First-principles data

compound; space group; theory; result
SrCa2PbS4; Imma; r²SCAN+rVV10; formation energy per atom -2.02 eV per atom
(H3O)Cr(H5O2)F5·2H2O; Pc; HSE06; highest Cr on-site moment magnitude within atom-centered spheres 2.41 μ_B
CuGa2Hf2Ni3; P3m1; r²SCAN; "shear elastic modulus 84.6 GPa; E-modulus 217 GPa; Poisson's ratio 0.28; density ρ 10.7 g cm⁻³; bulk modulus 166 GPa; A^U 0.05"
Al3La3RuSi2; P-62m; r²SCAN; "lanthanum electric field gradient (Vzz) 5.63 ×10²¹ V/m²; ηQ(La) 0.46; magnitude of the La quadrupole coupling constant 28.0 MHz; highest-frequency La NQR line 5.87 MHz; ruthenium electric field gradient (Vzz) -4.97 ×10²¹ V/m²; ηQ(Ru) 0.00"
C2Hf4Ni; Cmcm; r²SCAN; "total DOS at the Fermi energy calculated with SOC 0.40 per eV per atom; SOC-corrected cohesive energy 7.05 eV per atom"
InMnNiPt; F-43m; r²SCAN with spin–orbit coupling; "mL(Mn) with spins along the a direction 0.017 μ_B; mL(Ni) with spins along the a direction 0.033 μ_B; mL(Pt) with spins along the a direction 0.030 μ_B"
Ti2RhAu; P4/mmm; r²SCAN; "CIELAB lightness L* 75; a* (CIELAB colour) 7; b* value 1; chroma (C*ab) 7"
LiPtSnY; F-43m; r²SCAN; "pressure derivative of the band gap 24.9 meV/GPa; calculated slope of Eg versus the natural logarithm of volume -2.54 eV; calculated direct band gap deformation potential ∂Eg,dir/∂ln V -2.84 eV; bulk modulus 102 GPa"
CaRu2Si2; I4/mmm; r²SCAN; avg. Im ε_inter for λ from 800 to 2500 nm 29
Ag3Ba2Sb4Zn; P-4m2; r²SCAN+rVV10; "absorption cross section per unit volume of a small sphere in water from 400 to 700 nm 13 μm²/μm³; absorption cross section per unit volume of a small sphere in water from 700 to 1350 nm 8.8 μm²/μm³"
AgHg2InTe4; I-42m; r²SCAN+rVV10; "dNN(Ag–Te) 2.77 Å; dNN(In–Te) 2.81 Å; dNN(Hg–Te) 2.83 Å"
Rb3RuO5; P3121; r²SCAN; "dNN(Ru–O) 1.76 Å; dNN(Rb–O) 2.75 Å"